DFT results

[HSEsol] A-type La2O3, Hf–O complex (Hf(La)–O(i)), in its lowest form at each charge (remark: not checked against measurements): relaxation volume in charge state -1 with the Fermi level at the valence band maximum = 7.1 Å3, relaxation volume in charge state -1 with the Fermi level at the conduction band minimum = 7.0 Å3, dE_f/dε_∥ ((001) biaxial strain, tension positive, charge state -1, EF = E_VBM) = 105 meV/%, ∂E_form/∂ε for [100] uniaxial loading with free lateral relaxation, tensile strain positive, charge -1, Fermi energy at the VBM = 21 meV/%
[DD-r²SCAN] monoclinic ZrO2 (#14), N–Si complex (NO–SiZr), in its lowest form at each charge (remark: not checked against measurements): relaxation volume in charge state -1 with the Fermi level at the valence band maximum = 5.8 Å3, relaxation volume in charge state -1 with the Fermi level at the conduction band minimum = 5.5 Å3, dE_f/dε_∥ ((001) biaxial strain, tension positive, charge state -1, EF = E_VBM) = 94 meV/%, ∂E_form/∂ε for [100] uniaxial loading with free lateral relaxation, tensile strain positive, charge -1, Fermi energy at the VBM = -42 meV/%
[r2SCAN meta-GGA] quartz (SiO2) (#154), Ge–N complex (GeSi–NO), in its lowest form at each charge (remark: not checked against measurements): relaxation volume in charge state -1 with the Fermi level at the valence band maximum = 7.7 Å3, relaxation volume in charge state -1 with the Fermi level at the conduction band minimum = -7.3 Å3, dE_f/dε_∥ ((001) biaxial strain, tension positive, charge state -1, EF = E_VBM) = -35 meV/%, lowest slope of formation energy vs. tensile strain among defect orientations, uniaxial stress along [100], charge -1, Fermi level at the valence band maximum = -24 meV/%, max. dE_f/dε over orientations (uniaxial stress ∥ [100], tensile ε > 0, q = -1, EF = E_VBM) = -9 meV/%
[HSE06 hybrid DFT] Si, Se–Se complex (SeSi–SeSi), in its lowest form at each charge: relaxation volume in charge state 0 = 8.6 Å3, rate of change of formation energy with (001) in-plane biaxial tensile strain at charge 0 = -66 meV/%, rate of change of the formation energy with uniaxial-stress tensile strain along [110], q = 0, lowest value over orientations = -46 meV/%, strain derivative of the defect formation energy for uniaxial stress along [110] (tensile strain positive), charge state 0, maximum over defect orientations = -16 meV/%